{"compound": "TaSrB₄", "space_group": "P6/mmm", "method": "GGA-PBEsol", "formation energy [eV/atom]": -0.45}